DFT results

Calculations on a (100)-oriented HgCs2ClBr3 surface (Immm, No. 71) (8.2 Å slab) with BEEF-vdW (remark: doubtful: it includes the strain energy of another functional's geometry) yield a surface energy per unit area of 0.18 J m⁻².
Calculations on a (010)-oriented Hf2MgO5 surface (Cmcm, No. 63) (10.3 Å slab) with LAK (remark: doubtful: it includes the strain energy of another functional's geometry) yield a surface energy per unit area of 2.00 J m⁻².
With HSE12s+SOC, we obtain for a (001)-oriented α-Rb2Te surface (Pnma, No. 62) (10.9 Å slab) (remark: doubtful: it includes the strain energy of another functional's geometry) a surface energy per unit area of 0.18 J m⁻².
Calculations on the (100) surface of Ag2SnTe3 (Cmc21) (20.2 Å film) with PET-OMat-S (machine-learned potential) yield a surface energy per unit area of 0.12 J m⁻².
Calculations on a (10-10)-oriented CuAu3 surface (P63/mmc, No. 194) (9.7 Å slab) with DFT-HSE06 (remark: doubtful: it includes the strain energy of another functional's geometry) yield a surface energy per unit area of 0.93 J m⁻².
With DFT-PBEsol, we obtain for the (11-20) surface of Ge2Si7C (R3m) (3.7 Å film) a surface energy per unit area of 0.85 J m⁻².
Calculations on a (101)-oriented RhCa2 surface (I4/mcm, No. 140) (11.5 Å slab) with PET-OMat-S (machine-learned potential) yield a surface energy per unit area of 0.61 J m⁻².
Calculations on the (010) surface of Cd5Se3Te2 (R3m) (8.8 Å film) with SOGGA (remark: doubtful: it includes the strain energy of another functional's geometry) yield a surface energy per unit area of 0.28 J m⁻².
With DFT (LDA), we obtain for a (11-20)-oriented Sr3SSe2 surface (P-3m1, No. 164) (4.3 Å slab) (remark: doubtful: it includes the strain energy of another functional's geometry) a surface energy per unit area of 0.81 J m⁻².
With DFT-r2SCAN, we obtain for a (001)-oriented AuV2 surface (C2/m, No. 12) (11.8 Å slab) a surface energy per unit area of 1.68 J m⁻².
Calculations on a (10-10)-oriented Na3Ba3PBi2 surface (P-62m, No. 189) (7.2 Å slab) with r²SCAN+SOC (remark: doubtful: it includes the strain energy of another functional's geometry) yield a surface energy per unit area of 0.62 J m⁻².
With DFT-r2SCAN, we obtain for a (110)-oriented MgBa surface (P4/mmm, No. 123) (12.2 Å slab) a surface energy per unit area of 0.43 J m⁻².